DFT results

According to HSE06 on r2SCAN geometries, a knocked-on tungsten atom in WS2 (tungsten(IV) sulfide) (2H stacking, PKA with 6 bonded S, 150-atom cell, 0 K, lattice from r2SCAN+rVV10, launched along [-1 0.73 0.27 -0.02] (55° from a bonded neighbour), path 0.8 Å from the W atom 3.1 Å in front, one trajectory with 51.4 eV recoil energy) (remark: not checked against measurements) has a total formation energy of the relaxed residual defects of 14.53 eV.

At the hybrid DFT (HSE06) level, a Mg–vacancy defect pair (Mg_Hf–V_O) in HfZrO4 (hafnium zirconate) [Pc] (polar orthorhombic phase, Hf and Zr in alternate (001) planes, charge +1, spin 1/2, on the O site with 2 Hf and 1 Zr at a mean 2.11 Å, about C1 symmetry, nucleus: Hf with 7 O at 2.03 to 2.28 Å, 3.16 Å from the atom with the most spin) (remark: this charge is never the stable one; the isotropic part lacks core polarization) shows a ¹⁷⁷Hf A-tensor eigenvalue of smallest magnitude of -1.08 MHz, an intermediate-magnitude principal value of the ¹⁷⁷Hf hyperfine tensor of -1.41 MHz and a largest-magnitude principal value of the ¹⁷⁷Hf hyperfine tensor of -1.43 MHz.

At the PBEsol ΔSCF on r2SCAN+rVV10 geometries level, a surface In atom (bonded to 3 As, and to 2 O of the adsorbate; 2.4 Å below the adsorbate-free surface's top heavy atom) beside intact adsorbed RuO4 on bare In0.5Ga0.5As(110) surface (θ = 0.69 nm⁻²) (remark: its lab check passed, but had no case like this; the alloy is an ordered stand-in; its calibration, in a metal, may not carry over; a bond of the surface opens) shows an E_B(In 3d5/2) (adsorbate-free surface E_vac = 0, calibrated to one experimental line) of 448.88 eV.

According to hybrid DFT (HSE06), a Sc–vacancy defect pair (Sc_Hf–V_O) in HfO2 (hafnium(IV) oxide) [Pca21] (lowest-energy configuration for each charge state) (remark: not checked against measurements) has a trace of the relaxation volume tensor for q = -1, E_F at the VBM of -1.5 Å3, an Ω_rel for q = -1 with E_F at the conduction-band minimum of -2.9 Å3, a rate of change of the formation energy with equibiaxial tensile strain in (001), charge -1, Fermi level at the top of the valence band of 14 meV/% and a ∂E_form/∂ε for [100] uniaxial loading with free lateral relaxation, tensile strain positive, charge -1, Fermi energy at the VBM of 28 meV/%.

According to DFT (r2SCAN), an O atom (bonded to 4 Ga; 2.93 Å from the defect) at interstitial H (charge +1; as a hydroxyl; nearest metals Ga at 2.5 Å, Ga at 2.5 Å, Ga at 2.6 Å, Ga at 2.8 Å and Ga at 2.8 Å) in amorphous Ga2O3 (remark: such values missed their lab check; a learned potential made the glass) has an electric quadrupole coupling constant C_Q of the O-17 nucleus of -1.90 MHz and a η_Q of 0.53.

According to DFT-PBEsol, W-vacancy-assisted migration of W-site Nb in W (wolfram) (path: the lowest for long-range travel) (remark: this method missed its lab check) has a ΔV_m (> 0 if the migration barrier rises under compression) of 0.6 Å3, a dE_m/dε for in-plane biaxial strain, (110) plane (ε > 0 in tension, min. over orientations) of -72 meV/%, a dE_m/dε for in-plane biaxial strain, (110) plane (ε > 0 in tension, max. over orientations) of 47 meV/%, a smallest signed change in migration barrier per unit tensile strain over all orientations, uniaxial stress along [100] of -7 meV/% and a maximum strain derivative of the migration barrier over orientations, uniaxial stress along [100] (tensile strain positive) of -3 meV/%.

At the HSE06 (partly with r2SCAN force constants) + T-matrix and Boltzmann transport level, an Al interstitial defect (Al_i) in BN (boron nitride) [F-43m] (charge state +1, free-carrier scattering neglected, defect concentration 1 × 10²⁰ cm⁻³) (remark: the same calculation in r2SCAN missed its lab check on dopants that give free carriers; the defect's scattering is probably a little low; from a small supercell, whose images affect the defect strongly) shows a reduction in lattice thermal conductivity at room temperature of 74 % and an added lattice thermal resistivity Δ(1/κ_L) at room temperature of 3.1 m K/kW.

At the harmonic transition-state theory on optB88-vdW//rev-vdW-DF2 level, the reaction Ru(C2H5)Cp(CO)2* → Ru(C2H5)Cp(CO)* + CO* on Ru(0001) precovered with 5.0 O per nm² (surface cell area 1.59 nm²) (remark: the same calculation in rev-vdW-DF2 missed its lab check on clean surfaces' barriers; may be too fast, as any rise to the separated fragments isn't counted) shows a log10 k_fwd (s⁻¹) at 200 °C of 12.2, a log10 k_fwd (s⁻¹) at 300 °C of 12.4, a log10 k_fwd (s⁻¹) at 400 °C of 12.4 and a log10(reaction probability per collision from the gas) at 300 °C, site blocking by the layer ignored of 0.0.

At the r2SCAN+rVV10 level, interstitial Co in trigonal Te [P3121] shows a nearest-neighbour distance d_NN of Co (neighbour: Te), charge +1 of 2.55 Å and a nearest-neighbour distance d_NN of Co (neighbour: Te), charge 0 of 2.49 Å.

At the hybrid DFT (HSE06) level, interstitial H near the pseudomorphic In0.5Ga0.5As/InP(001) interface (depth 3.1 Å in In0.5Ga0.5As from interface 1, As-bonded (1) at charge +1, Ga-bonded (1) at charge -1) (remark: one site in one model; a metastable level; its depth differs with its charge; this method missed its lab check) shows an energy of the 0/-1 transition level relative to the valence-band edge of In0.5Ga0.5As of 0.47 eV, a trap level (0/-1) below E_C of In0.5Ga0.5As of 0.04 eV, an energy of the 0/-1 transition level relative to the valence-band edge of InP of 0.93 eV and a trap level (0/-1) below E_C of InP of 0.39 eV.

At the r2SCAN+rVV10 level, a gain peak (mostly the B-H stretch of BH3 bonded to Si; the higher in wavenumber of 2 such) in the infrared difference spectrum (after less before, reacting groups only, field normal to the surface, 20 cm-1 line width) of the step B2H6(g) → BH3* + BH3(g) (at two neighbouring top atoms (bare Si and bare Si)) on H-terminated Si(111) (apart from the reaction site) (cell area 1.2 nm²) (remark: not checked against measurements; the product may have lower forms) shows an IR band strength gained per cell, quoted for a single line with the same peak height of 43 km/mol.

According to rev-vdW-DF2, the reaction MoCp(CO)2(NO)* → MoCp(CO)2* + NO* on Mo(321) precovered with 10.8 H per nm² (surface cell area 1.67 nm²) (remark: this method missed its lab check on clean surfaces' barriers; a lower path, on which other bonds change too, may exist; the clean surface's value is doubtful) has an E_TS(covered) − E_TS(clean), both relative to the gas phase of 1.80 eV.

According to HSE06 on r2SCAN geometries, an O atom (bonded to 2 Ga and 1 Zn; 2.68 Å from the defect) at an O vacancy (charge 0; the missing O was bonded to 2 In and 1 Zn; nearest metals In at 1.7 Å, In at 1.9 Å, Zn at 2.0 Å, Zn at 2.9 Å and Ga at 3.6 Å) in non-crystalline In–Ga–Zn oxide with [In]:[Ga]:[Zn] = 2:1:2 (remark: such values missed their lab check; a learned potential made the glass) has an electric quadrupole coupling constant C_Q of the O-17 nucleus of 6.30 MHz.

At the DFT (r2SCAN) level, sulfur trapped by the niobium vacancy in NbAl3 (niobium trialuminide) [I4/mmm] (vacancy creation plus S insertion beside 8 Al, H2S dissociating to supply S and give off H2, removed Nb at the pure element's chemical potential) (remark: not checked against measurements) shows an E_sol (no ZPE) of 2.68 eV and a zero-point-corrected energy of solution ΔE_sol of 2.59 eV.

According to ωB97M-V/C-PCM//B3LYP-D4, aq. Br2 oxidation of In(OH)2(H2O)-AsH2 (In-As bond, InAs cluster model) (extra explicit H2O: 3, etchant: 1 mol/L, reaction type: multistep oxidation) (remark: this method missed its lab check; includes the metal's uptake of water; the metal may hold too few waters) has a Gibbs energy of the intermediate relative to the separated reactants (with the bond whole and no new group other than water on the metal after the oxidant has split, 25 °C) of -171.7 kJ/mol.

According to PW6B95-D3(BJ)//ωB97X-D3(BJ), the product complex of the gas-phase protolysis NbCp(CO)4 + N2H4 → Nb(NH2NH)(CO)4 + CpH (S = 0) (remark: not checked against measurements) has an enthalpy change from the free reactants at 298 K of 125.0 kJ/mol.

According to DD-PBE0 on HSE06 geometries, an O–Si defect pair (O_C–Si_C) in 4H-carborundum (4H polytype, charge +1, spin 1/2, on the hexagonal site of C and the quasi-cubic site of C, about Cs symmetry, nucleus: Si with 4 Si at 2.15 to 2.20 Å, part of the defect, 3.12 Å from the atom with the most spin) (remark: this charge is never the stable one) has a Voronoi spin population of the atom of 0.011 electrons.

According to DFT (r2SCAN), an O atom (bonded to 1 In and 3 Zn at 1.93 to 2.35 Å) in amorphous In-Zn oxide (In:Zn = 2:1) (defect-free, quenched sample 7) (remark: such values missed their lab check; a learned potential made the glass) has an electric quadrupole coupling constant C_Q of the O-17 nucleus of 0.53 MHz and a η_Q of 0.87.

At the transition-state theory on r2SCAN+rVV10 level, the Ga adatom on single-layer 1T-PtS2 (remark: this method missed its lab check on barriers; may depend on the cell and k-mesh) shows a hopping rate per path in the easiest direction at 25 °C of 1.5e+10 s⁻¹ and a hopping rate per path in the easiest direction at 100 °C of 3.9e+10 s⁻¹.

According to transition-state theory with Eckart tunneling on r2SCAN-D4//ωB97X-D3(BJ), the gas-phase abstraction Al(CH3CH(CH3)O)(CH3)2 + H → Al(CH3CH(CH3)O)(CH2)(CH3) + H2 has a log10 of the bimolecular rate constant in cm³/(molecule·s) at 100 °C (high-pressure limit) of -11.6, a log10 of the bimolecular rate constant in cm³/(molecule·s) at 200 °C (high-pressure limit) of -11.5, a log10 of the bimolecular rate constant in cm³/(molecule·s) at 300 °C (high-pressure limit) of -11.3 and a log10 of the bimolecular rate constant in cm³/(molecule·s) at 400 °C (high-pressure limit) of -11.2.

According to r2SCAN on HSE06 geometries, a vacancy–H defect pair (V_Ga–H_i) in GaP (gallium monophosphide) (charge -1, spin 1/2, about Cs symmetry, nucleus: P with 3 Ga at 2.35 to 2.36 Å, with the most spin) (remark: the isotropic part lacks core polarization) has an A_iso(³¹P) of 440 MHz and a ³¹P anisotropic hyperfine coupling constant b (A∥ = a + 2b) of 185 MHz.

According to hybrid DFT (HSE06), amorphous indium gallium zinc oxide (In:Ga:Zn = 5:1:6 in atomic ratio) with interstitial oxygen (at a site where it rests at charge 0 as a peroxide ion, with O bonded to In at 2.17 Å, Zn at 2.21 Å, In at 2.55 Å, and O bonded to In at 2.13 Å, In at 2.38 Å, In at 2.41 Å, Fermi level at the conduction band minimum, against ½O2) (remark: a learned potential made the glass; not checked against measurements, and a related check on crystals missed; one site in one model) has an E_f (q = -2) of -0.98 eV.

At the r2SCAN+rVV10 on rev-vdW-DF2 geometries level, an ordered monolayer of the carboxylic acid C19H38O2 (R-COOH → RCOO* + ½ H2, R = octadecyl) on bare θ-TaN(0001), ending in Ta (4.48 molecules per nm², 1 per cell) (remark: not checked against measurements) shows a WF of the uncoated surface of 5.25 eV.

According to HSE06 on r2SCAN geometries, a Zn atom (bonded to 5 O; 2.38 Å from the defect) at interstitial H (charge +1; as a hydroxyl; nearest metals Zn at 2.4 Å, Ga at 2.4 Å, In at 2.4 Å, In at 2.5 Å and Zn at 2.6 Å) in non-crystalline In–Ga–Zn oxide with [In]:[Ga]:[Zn] = 5:1:3 (remark: such values missed their lab check; a learned potential made the glass; the sign means little, as η is near 1) has a ⁶⁷Zn NQCC (C_Q) of -21.8 MHz.

According to LAK on r2SCAN geometries, a Ga atom (neighbours O at 1.82, 1.83 and 1.85 Å; nearest metal Zn at 2.68 Å; 2.71 Å from the defect) at an O vacancy holding one H (charge 0; as H on metal; the missing O was bonded to 1 Ga and 2 Zn; nearest metals Zn at 1.8 Å, Zn at 2.1 Å, Zn at 2.7 Å, Ga at 2.7 Å and Zn at 2.8 Å) in amorphous Ga-Zn mixed oxide with a molar Ga-to-Zn ratio of 1:5 (remark: not checked against measurements; a learned potential made the glass; the isotropic part lacks core polarization; this form is never the stable one in HSE06) has an isotropic average Tr(A)/3 of the ⁶⁹Ga hyperfine tensor of 812 MHz, a smallest-magnitude ⁶⁹Ga A-tensor principal value of 757 MHz, an intermediate-magnitude ⁶⁹Ga A-tensor principal component of 766 MHz and a largest-magnitude principal value of the ⁶⁹Ga hyperfine tensor of 914 MHz.

At the DFT (r2SCAN) level, an O atom (bonded to 4 Ga at 1.88 to 2.17 Å) in amorphous In-Ga mixed oxide with a molar In-to-Ga ratio of 1:5 (defect-free, melt-quenched sample 5) (remark: such values missed their lab check; a learned potential made the glass) shows an electric quadrupole coupling constant C_Q of the O-17 nucleus of -2.02 MHz and a η_Q of 0.82.

According to DFT (r2SCAN), an ordered alloy with Si on 1 of 8 Ga sites in GaAs [F-43m] (neutral Ga7SiAs8 cell of symmetry F-43m, in shear on (111) along [11-2], other stresses relaxed) has an E_strain at shear strain γ = 21% of 56.2 meV/atom, an E_strain at shear strain γ = 24.5% of 77.3 meV/atom, an E_strain at shear strain γ = 28% of 101.0 meV/atom, an E_strain at shear strain γ = 31.5% of 126.7 meV/atom, an E_strain at shear strain γ = 35% of 153.8 meV/atom and an E_strain at shear strain γ = 38.5% of 182.0 meV/atom.

At the HISS + one-dimensional multiphonon theory with HSE06 coupling level, Se on O's site in monoclinic ZrO2 [P21/c] (on the O site with 3 Zr neighbours at a mean 2.09 Å, net spin 0 μB at charge +8 and 1 μB at charge +7) (remark: it has rearranged away from the named sites; one charge is never the lowest (negative U); an unsure charge correction; one vibration describes it poorly; from an extrapolated curve; other routes probably dominate; depends on where the coupling is taken; such values missed their lab check badly, and real capture can be far faster) shows a direct multiphonon electron capture cross-section at room temperature, charge state +8 of 1.6e-22 cm².

At the TASK level, a Si vacancy near the interface of SiO2 on Si(111) (3.8 Å into the Si from interface 2, at a site bonded to 4 Si) (remark: one site in one model; a metastable level in HSE06; the defect moves or rebonds away from this site; a nearby site is lower; a lower state of another sort isn't counted; the same calculation in HSE06 missed its lab check) shows a thermodynamic transition level ε(+2/+1) relative to the Si valence band maximum of 0.59 eV.

At the r2SCAN+rVV10 level, the polar Pca2₁ phase of HfO2 with 12.5 cat.% Y and compensating vacancies on 3.12% of O sites (in-plane cell vectors of the polar phase's (111) plane scaled by +2% biaxial strain, own orientation of lowest energy, one special quasi-random Hf28Y4O62 cell) shows an Y effective coordination number of 6.7, a mean bond length at Y sites of 2.296 Å, a Hf effective coordination number of 6.4, a mean bond length at Hf sites of 2.132 Å, an O effective coordination number of 3.3 and a mean bond length at O sites of 2.146 Å.

According to HISS, •Si≡(Ge,O,Si) dangling bond near the interface of the HfO2/SiO2/Si0.5Ge0.5(001) stack with the Si0.5Ge0.5 strained to Si (0.4 Å into the Si0.5Ge0.5 from interface 4, the lower (001) face of Si0.5Ge0.5 against SiO2, total charge 0, reaction: among the atoms of Si• + HF, a step that breaks Hf-F and forms Si-F) (remark: one path at one site in one model; the reactants have a lower arrangement; the products have a lower arrangement; not checked against measurements) has an energy of reaction (final minus initial state) of 0.77 eV.

According to PBEsol on HSE06 geometries, Ti on Hf's site next to a vacancy of O in HfSiO4 [I41/amd] (charge +1, spin 1/2, about Cs symmetry, nucleus: Ti with 7 O at 2.02 to 2.50 Å, part of the defect and with the most spin) (remark: not checked against measurements) has a ⁴⁷Ti QCC of -32.0 MHz.